When L12 Pt3Sn (Pm-3m) is calculated with r2SCAN+rVV10, the net magnetic moment μ is 0.00 μB per atom.
When La2GeS (R-3m) is calculated with r2SCAN+rVV10, the net magnetic moment μ is 0.00 μB per atom.